Relaxed structures from a DFT study of F on As's site in GaAs (F-43m)

They can include metastable forms, forms that only their symmetry keeps from distorting, and reference structures, such as a clean host or a free molecule. Many lattices were held, and may come from another functional. Learned potentials proposed many of the starting structures, and made any amorphous part.

A supercell with the defect (31 As, 1 F and 32 Ga atoms, charge +2), relaxed in r2SCAN:
64
Lattice="0 0 -11.3358 11.3362 0 0 0 -11.3362 0" pbc="T T T"
Ga 5.714 -11.31 -11.306
Ga 8.489 -8.457 -11.316
Ga 5.664 -5.656 -11.326
Ga 11.068 -11.058 -11.067
As 1.435 -4.163 -10.004
As 1.456 -9.892 -9.885
As 7.106 -9.892 -9.893
As 4.257 -7.076 -9.916
As 9.938 -7.062 -9.918
As 7.089 -4.249 -9.921
As 4.272 -1.372 -9.919
As 9.894 -1.45 -9.89
Ga 8.487 -11.314 -8.462
Ga 5.667 -8.485 -8.488
Ga 11.325 -8.471 -8.474
Ga 8.504 -5.663 -8.506
Ga 2.842 -5.631 -8.538
Ga 0.032 -2.833 -8.502
Ga 5.664 -2.844 -8.513
Ga 2.842 -0.012 -8.474
As 4.252 -9.919 -7.081
As 9.933 -9.915 -7.065
As 1.448 -7.085 -7.085
As 7.098 -7.084 -7.086
As 4.257 -4.254 -7.094
As 9.939 -4.253 -7.106
As 1.42 -1.418 -7.081
As 7.061 -1.416 -7.085
Ga 0.028 -11.328 -5.669
Ga 5.656 -11.328 -5.658
Ga 8.499 -8.503 -5.667
Ga 5.667 -5.683 -5.684
Ga 11.326 -5.697 -5.697
Ga 8.489 -2.854 -5.711
Ga 2.843 -2.832 -5.697
Ga 2.84 -8.542 -5.632
As 7.081 -9.918 -4.252
As 4.254 -7.094 -4.254
As 9.933 -7.106 -4.254
As 1.458 -4.286 -4.277
As 7.106 -4.277 -4.277
As 9.886 -1.378 -4.282
As 1.438 -10.005 -4.164
As 4.271 -1.47 -4.248
Ga 11.069 -3.101 -3.111
Ga 8.487 -5.708 -2.855
Ga 5.713 -2.864 -2.86
Ga 0.027 -8.501 -2.84
Ga 5.657 -8.514 -2.841
Ga 2.845 -5.699 -2.824
Ga 2.955 -0.067 -2.768
Ga 8.459 -0.01 -2.824
As 9.885 -9.888 -1.455
As 4.272 -4.253 -1.462
As 4.27 -9.923 -1.364
As 1.42 -7.088 -1.416
As 7.06 -7.084 -1.418
As 9.894 -4.279 -1.384
F 2.182 -1.436 -1.407
As 7.064 -1.417 -1.417
Ga 2.956 -2.772 -0.064
Ga 2.843 -8.473 -0.002
Ga 0.033 -5.666 0
Ga 8.465 -2.819 -0.015

A supercell with the defect (31 As, 1 F and 32 Ga atoms, charge +2), relaxed in HSE06:
64
Lattice="0 0 -11.3358 11.3362 0 0 0 -11.3362 0" pbc="T T T"
Ga 5.712 -11.308 -11.303
Ga 8.49 -8.457 -11.318
Ga 5.666 -5.659 -11.328
Ga 11.055 -11.048 -11.056
As 1.438 -4.163 -10.007
As 1.455 -9.889 -9.881
As 7.109 -9.892 -9.894
As 4.256 -7.075 -9.917
As 9.939 -7.063 -9.918
As 7.088 -4.25 -9.921
As 9.89 -1.451 -9.889
As 4.275 -1.372 -9.914
Ga 8.487 -11.316 -8.46
Ga 5.667 -8.487 -8.49
Ga 11.329 -8.469 -8.47
Ga 8.504 -5.665 -8.505
Ga 2.841 -5.631 -8.54
Ga 0.034 -2.835 -8.503
Ga 5.667 -2.843 -8.511
Ga 2.842 -0.012 -8.472
As 4.252 -9.918 -7.081
As 9.934 -9.915 -7.065
As 1.451 -7.085 -7.085
As 7.097 -7.084 -7.087
As 4.256 -4.253 -7.095
As 9.939 -4.253 -7.108
As 1.418 -1.418 -7.082
As 7.062 -1.416 -7.085
Ga 0.028 -11.33 -5.668
Ga 5.658 -11.33 -5.66
Ga 8.499 -8.503 -5.667
Ga 5.667 -5.682 -5.683
Ga 11.329 -5.699 -5.7
Ga 8.49 -2.853 -5.713
Ga 2.843 -2.832 -5.698
Ga 2.84 -8.543 -5.631
As 7.08 -9.918 -4.253
As 4.253 -7.094 -4.255
As 9.934 -7.105 -4.256
As 1.458 -4.289 -4.281
As 7.108 -4.277 -4.279
As 4.27 -1.469 -4.251
As 9.882 -1.376 -4.283
As 1.438 -10.007 -4.165
Ga 11.054 -3.117 -3.124
Ga 8.488 -5.709 -2.854
Ga 5.712 -2.868 -2.863
Ga 0.028 -8.502 -2.841
Ga 5.66 -8.511 -2.84
Ga 2.844 -5.7 -2.824
Ga 2.963 -0.06 -2.77
Ga 8.453 -0.011 -2.823
As 9.882 -9.887 -1.458
As 4.273 -4.255 -1.462
As 4.272 -9.917 -1.364
As 1.418 -7.088 -1.417
As 7.062 -7.084 -1.419
As 9.89 -4.281 -1.383
F 2.2 -1.423 -1.394
As 7.058 -1.417 -1.418
Ga 2.963 -2.773 -0.058
Ga 2.842 -8.471 -0.001
Ga 0.034 -5.667 0.001
Ga 8.461 -2.818 -0.015

A supercell with the defect (31 As, 1 F and 32 Ga atoms, charge +2), relaxed in PBEsol:
64
Lattice="0 0 -11.3358 11.3362 0 0 0 -11.3362 0" pbc="T T T"
Ga 5.717 -11.308 -11.3
Ga 8.493 -8.456 -11.317
Ga 0.037 -5.666 -11.333
Ga 5.666 -5.66 -11.325
Ga 11.053 -11.047 -11.061
As 1.44 -4.163 -10.007
As 1.456 -9.889 -9.881
As 7.113 -9.891 -9.891
As 4.256 -7.076 -9.916
As 9.939 -7.06 -9.916
As 7.088 -4.25 -9.92
As 9.891 -1.454 -9.888
As 4.276 -1.37 -9.912
Ga 8.491 -11.318 -8.461
Ga 5.667 -8.488 -8.49
Ga 11.326 -8.471 -8.472
Ga 8.503 -5.664 -8.505
Ga 2.841 -5.631 -8.539
Ga 0.037 -2.836 -8.503
Ga 5.666 -2.844 -8.511
Ga 2.84 -0.012 -8.472
As 4.25 -9.918 -7.082
As 9.933 -9.913 -7.064
As 1.452 -7.086 -7.084
As 7.093 -7.083 -7.088
As 4.257 -4.255 -7.094
As 9.94 -4.253 -7.11
As 1.417 -1.418 -7.08
As 7.06 -1.416 -7.085
Ga 0.029 -11.325 -5.667
Ga 5.654 -11.33 -5.661
Ga 8.497 -8.501 -5.67
Ga 5.668 -5.68 -5.682
Ga 11.326 -5.698 -5.699
Ga 8.494 -2.853 -5.713
Ga 2.842 -2.835 -5.699
Ga 2.841 -8.544 -5.627
As 7.072 -9.912 -4.259
As 4.251 -7.088 -4.253
As 9.932 -7.106 -4.257
As 1.456 -4.289 -4.281
As 7.113 -4.279 -4.279
As 4.274 -1.475 -4.252
As 9.879 -1.369 -4.286
As 1.443 -10.008 -4.161
Ga 11.054 -3.108 -3.122
Ga 8.491 -5.709 -2.852
Ga 5.717 -2.87 -2.862
Ga 0.028 -8.502 -2.844
Ga 5.654 -8.509 -2.841
Ga 2.84 -5.699 -2.822
Ga 2.965 -0.071 -2.763
Ga 8.446 -0.006 -2.828
As 9.877 -9.882 -1.465
As 4.277 -4.259 -1.465
As 4.274 -9.918 -1.36
As 1.417 -7.09 -1.416
As 7.06 -7.085 -1.418
As 9.891 -4.283 -1.38
F 2.198 -1.436 -1.397
As 7.058 -1.416 -1.418
Ga 2.967 -2.772 -0.063
Ga 2.841 -8.472 0
Ga 8.461 -2.819 -0.016

A supercell with the defect (31 As, 1 F and 32 Ga atoms, charge +2), relaxed in RPBE:
64
Lattice="0 0 -11.3358 11.3362 0 0 0 -11.3362 0" pbc="T T T"
Ga 5.712 -11.311 -11.303
Ga 8.502 -8.467 -11.322
Ga 0.035 -5.671 -11.33
Ga 5.665 -5.655 -11.327
Ga 11.103 -11.091 -11.105
As 1.435 -4.172 -9.997
As 1.466 -9.899 -9.89
As 7.114 -9.897 -9.896
As 4.261 -7.076 -9.915
As 9.94 -7.066 -9.917
As 7.09 -4.249 -9.921
As 9.906 -1.461 -9.898
As 4.263 -1.375 -9.922
Ga 8.5 -11.324 -8.471
Ga 5.672 -8.49 -8.492
Ga 11.333 -8.478 -8.481
Ga 8.505 -5.665 -8.505
Ga 2.842 -5.633 -8.537
Ga 0.037 -2.838 -8.496
Ga 5.664 -2.843 -8.515
Ga 2.841 -0.016 -8.47
As 4.252 -9.918 -7.083
As 9.935 -9.913 -7.071
As 1.451 -7.085 -7.084
As 7.098 -7.084 -7.087
As 4.261 -4.256 -7.094
As 9.94 -4.253 -7.104
As 1.42 -1.42 -7.073
As 7.065 -1.416 -7.085
Ga 0.027 -11.321 -5.672
Ga 5.653 -11.33 -5.659
Ga 8.501 -8.501 -5.671
Ga 5.673 -5.679 -5.68
Ga 11.332 -5.688 -5.692
Ga 2.849 -2.835 -5.696
Ga 8.502 -2.847 -5.702
Ga 2.841 -8.54 -5.632
As 7.075 -9.912 -4.26
As 4.255 -7.092 -4.255
As 9.933 -7.1 -4.258
As 1.467 -4.281 -4.27
As 7.114 -4.274 -4.274
As 9.893 -1.364 -4.274
As 1.436 -9.997 -4.171
As 4.265 -1.469 -4.242
Ga 11.105 -3.064 -3.077
Ga 5.713 -2.866 -2.859
Ga 0.026 -8.495 -2.847
Ga 5.655 -8.513 -2.84
Ga 2.845 -5.701 -2.822
Ga 8.5 -5.7 -2.847
Ga 2.927 -0.062 -2.772
Ga 8.448 -0.006 -2.828
As 9.892 -9.895 -1.47
As 4.265 -4.249 -1.461
As 4.265 -9.927 -1.365
As 1.419 -7.09 -1.415
As 7.065 -7.085 -1.418
As 9.905 -4.272 -1.374
F 2.035 -1.436 -1.398
As 7.059 -1.416 -1.417
Ga 2.925 -2.774 -0.062
Ga 2.847 -8.472 -0.001
Ga 8.465 -2.819 -0.015
